Calculated properties

Compound & Case & Functional & Remark & Average Bader charge per cation in cation layer 1 from the P+ surface [e] & Average Bader charge per cation in cation layer 2 from the P+ surface [e] & Average Bader charge per cation in cation layer 3 from the P+ surface [e] & Average Bader charge per cation in cation layer 4 from the P+ surface [e] & Average Bader charge per cation in cation layer 5 from the P+ surface [e] \\
\hline
freestanding polar orthorhombic (Pmn2_1) HfO$_{2}$ (011) slab with 5 cation layers & indexed on a 3.4 × 5.1 × 3.8 Å cell, with 1 HF taken up on each face per 43 Å² cell, faces named by its polarization as cut & r2SCAN+rVV10 & not checked against measurements; the film left that phase as it relaxed, and what it became depends on the search & 2.66 & 2.66 & 2.66 & 2.66 & 2.66 \\